{"compound": "VN", "space_group": "P-6m2", "system": "Cl trapped at a vacancy of N, Cl next to 6 V and 8 N", "method": "DFT-r2SCAN", "remark": "not checked against measurements; the lowest interstitial has a host atom off its site, which may take a high barrier to reach; in the undisturbed crystal it would dissolve less, bind to vacancies much more strongly and perhaps move faster; the small cell strains the interstitial, raising its energy", "ZPE-uncorrected E_bind(Cl_i–vacancy) with attraction taken as positive [eV]": 8.23, "E_bind(Cl_i–vacancy) incl. ZPE (attraction positive) [eV]": 8.23}